r²SCAN run on HfZrCo₄B₄ [P4/mmm] finished: width of the hyperbolic region = 0.00 eV, average interband contribution to Im(ε) in the 800–2500 nm range = 18
r²SCAN run on La2MgGaN [P4/mmm] finished: width of the hyperbolic region = 0.00 eV, average interband contribution to Im(ε) in the 800–2500 nm range = 25
r²SCAN run on Ca₂PtZn₃ [P6₃/mmc] finished: width of the hyperbolic region = 0.00 eV, average interband contribution to Im(ε) in the 800–2500 nm range = 38
r²SCAN run on CaLaGa4 [Immm] finished: width of the hyperbolic region = 0.04 eV, average interband contribution to Im(ε) in the 800–2500 nm range = 29
r²SCAN run on Ca₂AgSn₂ [P4/mbm] finished: width of the hyperbolic region = 0.13 eV, average interband contribution to Im(ε) in the 800–2500 nm range = 24
r²SCAN run on Mg₃ZrIr₄ [P4/mmm] finished: width of the hyperbolic region = 0.00 eV, average interband contribution to Im(ε) in the 800–2500 nm range = 19
r²SCAN+rVV10 run on Ca₈NiCu₂ [C2/m] finished: width of the hyperbolic region = 0.00 eV, average interband contribution to Im(ε) in the 800–2500 nm range = 34
r²SCAN run on YNiZn [P6̄2m] finished: width of the hyperbolic region = 0.00 eV, average interband contribution to Im(ε) in the 800–2500 nm range = 43
r²SCAN+rVV10 run on La₂In₃Bi₃ [Pmmm] finished: width of the hyperbolic region = 0.00 eV, average interband contribution to Im(ε) in the 800–2500 nm range = 56
r²SCAN run on ZrAuZn3 [P21/m] finished: width of the hyperbolic region = 0.00 eV, average interband contribution to Im(ε) in the 800–2500 nm range = 45
r²SCAN run on Na2Sr2Tl [I4/mmm] finished: width of the hyperbolic region = 0.00 eV, average interband contribution to Im(ε) in the 800–2500 nm range = 24
r²SCAN+rVV10 run on Y₆Te₅Se [C2/m] finished: width of the hyperbolic region = 0.00 eV, average interband contribution to Im(ε) in the 800–2500 nm range = 39